Task: estimate the PBEsol result for Sn2WSiO8 (R3m).
Answer: volume 26.6 Å³ per atom